First-principles data

formula	space group	theory	DOS at E_F [per eV per atom]
FeNiAs	Pm	r2SCAN	0.29